Within HSE12+SOC, a (110)-oriented surface of tetragonal Ti2NbCN2 [I4mm] (10.7 Å slab) is found to have a computed bandgap energy of 0.00 eV.